Calculated properties

Compound, System, Theory, Remark, Result
"thermal ALD of CoSi2 on Si-terminated CoSi2(111) from Co(iPr-amd)2, then SiH3N(CH3)2", "doses: 10 Pa for 2 s then 100 Pa for 10 s, with 5 s purges, iPr-amd: N,N'-diisopropylacetamidinate", a mean-field microkinetic model on RPBE//rev-vdW-DF2 (worse than guessing on published processes), "this model missed its lab check; growth from the precursor alone may be false; the precursor already loosens a ligand as it lands; the model has no sink for the precursor's carbon, so any that stays limits growth; the precursor may be bound too weakly, as this method favours another spin; saturation is unsure, as dense layers rebuild the surface; no growth of CoSi2; that may be false, as this functional puts deposition too far uphill", net Co deposition per ALD cycle at 100 °C 0.00 atoms/nm²; net Si deposition per ALD cycle at 100 °C 0.00 atoms/nm²; net Co deposition per ALD cycle at 200 °C 0.00 atoms/nm²; net Si deposition per ALD cycle at 200 °C 0.00 atoms/nm²; net Co deposition per ALD cycle at 300 °C 0.00 atoms/nm²; net Si deposition per ALD cycle at 300 °C 0.00 atoms/nm²
thermal atomic layer deposition of CoSi on the Co/Si-terminated (100) surface of CoSi by sequential exposure to Co(tmeda)Cl2 and SiH3Cl, "doses: 10 Pa for 2 s then 100 Pa for 10 s, with 5 s purges, tmeda: tetramethylethylenediamine", a mean-field microkinetic model on rev-vdW-DF2 (worse than guessing on published processes), "this model missed its lab check; growth from the precursor alone may be false; the precursor already loosens a ligand as it lands; the model has no sink for the precursor's carbon, so any that stays limits growth; some by-products' volatility is assumed; unlimited, CVD-like growth from an endless supply of gas, off the film's composition, with solid C favoured; the amount may depend on the film's assumed reach", net Co deposition per ALD cycle at 400 °C 44 atoms/nm²; net Si deposition per ALD cycle at 400 °C 87 atoms/nm²